DFT results

Calculations on wurtzite GaN with Mg on 16.7% of the cation sites and Ta on 8.33% of the cation sites (stress-free, one quasi-random Ga36Mg8Ta4N48 cell) with r²SCAN (remark: the same calculation in HSE06 missed its lab check) yield a computed electronic band gap (counting any defect levels) of 2.19 eV.
Calculations on wurtzite AlN with Sc on 27.1% of the cation sites ((0001) film at +1% biaxial strain, one quasi-random Al35Sc13N48 cell, uniform polarization reversal through the layered hexagonal structure) with HSE06 on r2SCAN+rVV10 geometries yield a computed electronic band gap (at the transition state) of 2.78 eV.
With HSE06 on r2SCAN+rVV10 geometries, we obtain for Y-substituted perovskite SrHfO3 (1 Y_Hf + 1 H_i per 8 f.u.) (lowest in energy of the arrangements tried, cell shape and volume relaxed, space group P1) (remark: not checked against measurements) a computed electronic band gap of 5.63 eV.
Calculations on Al/V co-substituted rutile TiO2 (1 Al and 1 V per 8 f.u., each replacing one Ti) (lowest in energy of the arrangements tried, cell shape and volume relaxed, space group P1) with DD-PBE0 on r2SCAN+rVV10 geometries (remark: not checked against measurements) yield a computed electronic band gap of 2.85 eV.
Calculations on RP Ba3Ti2O7 ((001) film at 0% biaxial strain, space group Fmm2) with LDA (remark: not checked against measurements) yield a computed electronic band gap of 1.99 eV.
Calculations on wurtzite MgO with 3 Be for Mg in 16 formula units (one quasi-random cell, stress-free, space group P1) with HSE06 on r2SCAN+rVV10 geometries (remark: not checked against measurements; the wurtzite cell's phonons weren't tested) yield a computed electronic band gap of 5.05 eV.
With r2SCAN+rVV10, we obtain for HfO2 + 12.5 at.% Sc + 12.5 at.% Nb (cation basis), orthorhombic Pbca, antipolar (stress-free, Hf24Sc4Nb4O64 SQS supercell, one configuration) (remark: not checked against measurements) a computed electronic band gap (counting any defect levels) of 3.43 eV.
Calculations on wurtzite GaN with Sc on 25% of the cation sites, with the dopants filling whole columns along c (stress-free, Ga36Sc12N48 cell, uniform polarization reversal through the layered hexagonal structure) with HSE06 on r2SCAN+rVV10 geometries yield a computed electronic band gap (at the transition state) of 2.71 eV.
Calculations on Zn-Ta codoped zincblende AlN with 4.17% and 2.08% of the cations replaced, respectively (stress-free, Al45Zn2TaN48 SQS supercell, one configuration) with r2SCAN+rVV10 (remark: the same calculation in HSE06 missed its lab check) yield a computed electronic band gap (counting any defect levels) of 2.23 eV.
With HSE06 on r2SCAN+rVV10 geometries, we obtain for perovskite SrTiO3 with 3 Sr replaced by Ba in a supercell of 4 formula units (lowest arrangement found, (001) film at +2% biaxial strain, space group Pmm2) (remark: not checked against measurements; for one orientation of the dopants) a computed electronic band gap of 3.79 eV.
With HSE06 on r2SCAN+rVV10 geometries, we obtain for polar orthorhombic (Pca21) HfO2 (clamped to the polar phase's (001) plane at -3% biaxial strain, in its own lowest orientation) (remark: not checked against measurements) a computed electronic band gap of 6.04 eV.
With HSE06 on r2SCAN+rVV10 geometries, we obtain for polar orthorhombic HfO2 (S.G. 29, Pca21), 1.56% O site vacancies, uncompensated (free of stress, Hf32O63 per cell, coherent 180° polarization switching through the tetragonal (t) phase) a computed electronic band gap (at the transition state) of 2.65 eV.